First-principles data

AuSbTe [C2/m, #12]; MS0; density of states within about 0.4 eV of the Fermi level: 0.424 states/eV per atom
SrPb2Ti3O9 [Pm, #6], neutral vacant titanium site (VTi) (site 2 of 3), 30-atom supercell, referenced to the pure elements; r²SCAN+rVV10; defect formation energy: 12.53 eV
Sc4Bi2O [I4/mmm]; MACE-MPA-0 (machine-learned potential); volume: 21.0 Å³ per atom
BaYCo4P4 [P4/mmm, #123], (101) facet, d_slab = 14.1 Å; DFT-r2SCAN; work function: 4.36 eV
La4Cu4O4SSe3 [P4mm, #99], lutetium replacing lanthanum (LuLa) (site 3 of 3), sublattice concentration 1/8; DFT-PBEsol; lattice constant a: 5.625 Å; lattice constant c: 8.555 Å; mean distance from the doped site to its 4 nearest neighbours: 2.167 Å; change in volume per atom: -1.274 %
NiPSe3 [C2/m], sheet, 2 layers; r²SCAN+rVV10 (remark: not the ground state); cleavage energy: 0.30 J/m²
Zr6AlGaSe2 [Amm2, #38]; r²SCAN+SOC; density of states within about 0.4 eV of the Fermi level: 0.585 states/eV per atom; energy of mixing from Zr3AlSe and Zr3GaSe in the Cmcm structure: 0.775 meV/atom
As2Te3, chlorine replacing tellurium (ClTe) (3-fold site) in a sheet, Cl doping level: 16.7%; DFT-r2SCAN (remark: doubtful: the moment doesn't fit the electron count, so bands are partly filled on this k-mesh); net spin moment of the cell: 0.667 μB; largest spin moment on one atom: 0.188 μB
SiO2 [C2/c], Re substituting for Si (site 1 of 2), 1 in 18; DFT-HSE06; lattice constant a: 14.07 Å; lattice constant b: 5.040 Å; lattice constant c: 8.770 Å; mean distance from the doped site to its 4 nearest neighbours: 1.872 Å; change in volume per atom: 1.706 %
Y2Pd5Si2 [P4/mmm, #123]; DFT-r2SCAN; lattice constant a: 4.136 Å; lattice constant c: 8.970 Å
YbGa2Al2 [I4/mmm], neutral Al-on-Yb antisite, 25-atom cell; DFT-HSE06; density of states within about 0.4 eV of the Fermi level: 0.262 states/eV per atom
rock-salt ScAs [Fm-3m, #225], (001) facet, d_slab = 10.8 Å; r²SCAN+SOC; density of states within about 0.2 eV of the Fermi level: 0.083 states/eV per atom
TaCo3 [P63/mmc, #194], (0001) facet, d_slab = 8.2 Å; HSEsol; density of states within about 0.2 eV of the Fermi level: 0.189 states/eV per atom; spin polarisation near the Fermi level: -20.39 %; largest spin moment on one atom: 1.586 μB
ScHfTe4 [P2/m, #10], niobium replacing hafnium (NbHf), sublattice concentration 1/4; MACE-MPA-0 (machine-learned potential) (remark: doubtful: it includes the strain energy of another functional's geometry); substitution energy: 1.29 eV
In2Al5P5As2 [R3m, #160]; MVS; theoretical widest gap near the Fermi level: 1.682 eV; theoretical gap between filled and empty levels: 1.682 eV
Co3Si [P63/mmc], Ni substituting for Co, 1 in 18; DFT-PBEsol; density of states within about 0.4 eV of the Fermi level: 1.334 states/eV per atom